First-principles data

- ScMg3Al5C6(2-1-12) in P31m: r²SCAN (remark: may be polar) surface energy 1.6 J/m2